W2SiGe3 in Amm2 | WC | DOS near EF (about ±0.2 eV): 0.231 states/eV per atom
zirconium(IV) telluride in R-3m, -2.4% uniaxial strain along [11-20] | rVV10 | DOS near EF (about ±0.2 eV): 0.319 states/eV per atom | mean Fermi speed: 4.802 10⁵ m/s | strain-induced change in total energy: 3.183 meV per atom | σ (uniaxial, tension positive): -1.358 GPa
WPtCuZn in F-43m | r²SCAN | DOS near EF (about ±0.2 eV): 0.767 states/eV per atom | mean Fermi speed: 3.325 10⁵ m/s | unscreened plasma energy averaged over polarisation directions: 4.486 eV | ρ0λ averaged over transport directions: 9.919 10⁻¹⁶ Ω m²
CoPtSe4 in P2/m, -3% uniaxial strain along [010] | r²SCAN | DOS near EF (about ±0.2 eV): 0.325 states/eV per atom
NbCoNiAl in F-43m, -1% uniaxial strain along [111] | WC | DOS near EF (about ±0.2 eV): 1.038 states/eV per atom | mean Fermi speed: 2.070 10⁵ m/s | spin polarization P close to the Fermi level: -19.98 % | maximum local spin moment: 0.445 Bohr magnetons
ZrZn in Pm-3m | r²SCAN+SOC | DOS near EF (about ±0.2 eV): 0.233 states/eV per atom
lithium borocarbide in P-6m2 | LDA | DOS near EF (about ±0.2 eV): 0.051 states/eV per atom
Hf2GaN in P63/mmc, +1.5% uniaxial strain along [1-100], other dimensions held | LAK (remark: doubtful) | DOS near EF (about ±0.2 eV): 0.291 states/eV per atom
Ta5Ru in Cmmm | GGA-PBEsol | DOS near EF (about ±0.2 eV): 0.778 states/eV per atom | polycrystalline shear modulus in the Voigt-Reuss-Hill approximation: 76.26 GPa | Young's modulus (Voigt–Reuss–Hill average): 206.0 GPa | unscreened plasma energy averaged over polarisation directions: 6.223 eV | ρ0λ averaged over transport directions: 8.011 10⁻¹⁶ Ω m² | ν (Hill average): 0.351
TiRuGa in P-62m | LDA | DOS near EF (about ±0.2 eV): 0.364 states/eV per atom
TiTa2Ru5Al2 in P4/mmm | r²SCAN | DOS near EF (about ±0.2 eV): 0.273 states/eV per atom
MnCuZn6 in P4/mmm, +2% biaxial strain in the (001) plane | optB88-vdW | DOS near EF (about ±0.2 eV): 0.325 states/eV per atom | maximum local spin moment: 3.009 Bohr magnetons
HfPd2Al in P63/mmc | HSE | DOS near EF (about ±0.2 eV): 0.421 states/eV per atom
TiRhCo2 in I4/mmm, at 4.5 GPa | r²SCAN | DOS near EF (about ±0.2 eV): 1.031 states/eV per atom | mean Fermi speed: 2.430 10⁵ m/s
RuAl5 in P2/m | LDA | DOS near EF (about ±0.2 eV): 0.406 states/eV per atom
LaNiGe in P-6m2 | LDA | DOS near EF (about ±0.2 eV): 0.915 states/eV per atom | mean Fermi speed: 3.032 10⁵ m/s
Hf2PdAl3 in R-3m | WC | DOS near EF (about ±0.2 eV): 0.871 states/eV per atom
In2Ga2TiN5 in R3m, on the lattice of In2Ga2AlN5 | HSE | DOS near EF (about ±0.2 eV): 0.075 states/eV per atom | spin polarization P close to the Fermi level: 15.15 % | maximum local spin moment: 0.457 Bohr magnetons
ScAuCu in Cmcm | BLYP | DOS near EF (about ±0.2 eV): 0.540 states/eV per atom
AgIn in P63/mmc | rSCAN | DOS near EF (about ±0.2 eV): 0.414 states/eV per atom | mean Fermi speed: 10.78 10⁵ m/s
Pb5Si2C in Cmm2 | rSCAN | DOS near EF (about ±0.2 eV): 0.432 states/eV per atom
Mo4W5 in P-3m1, +4.5% shear strain between [1-100] and [0001] | AM05 | DOS near EF (about ±0.2 eV): 0.520 states/eV per atom | shear stress τ: 7.300 GPa
Sn4SiGe5 in Cm | AM05 | DOS near EF (about ±0.2 eV): 0.037 states/eV per atom
PdNi2Al in P4/mmm, -1.5% uniaxial strain along [001] | rSCAN | DOS near EF (about ±0.2 eV): 0.639 states/eV per atom | mean Fermi speed: 3.219 10⁵ m/s | spin polarization P close to the Fermi level: -65.30 % | maximum local spin moment: 0.409 Bohr magnetons
CaRhCoP2 in I-4m2, +3% shear strain between [110] and [001] | r²SCAN+rVV10 | DOS near EF (about ±0.2 eV): 0.448 states/eV per atom | spin polarization P close to the Fermi level: 25.43 % | maximum local spin moment: 1.081 Bohr magnetons | strain-induced change in total energy: 3.767 meV per atom | shear stress τ: 2.726 GPa
MoIr in Amm2 | LAK | DOS near EF (about ±0.2 eV): 0.664 states/eV per atom
PdIn2 in I4/mcm | r²SCAN+SOC (remark: doubtful) | DOS near EF (about ±0.2 eV): 0.355 states/eV per atom
SnGe4 in R3m, +1.6% uniaxial strain along [0001], other dimensions held | r²SCAN | DOS near EF (about ±0.2 eV): 0.038 states/eV per atom | strain-induced change in total energy: 2.721 meV per atom | σ (uniaxial, tension positive): 2.100 GPa
HfTiC in Fmmm | r²SCAN | DOS near EF (about ±0.2 eV): 0.449 states/eV per atom | unscreened plasma energy averaged over polarisation directions: 4.474 eV | ρ0λ averaged over transport directions: 12.57 10⁻¹⁶ Ω m²
TiPdNi2Ge2 in P4mm | rMS-RPBEl | DOS near EF (about ±0.2 eV): 1.025 states/eV per atom
WTiSiC3 in P3m1 | LDA (VWN) | DOS near EF (about ±0.2 eV): 0.387 states/eV per atom
NiSn in P63/mmc | HSE | DOS near EF (about ±0.2 eV): 0.378 states/eV per atom | mean Fermi speed: 9.615 10⁵ m/s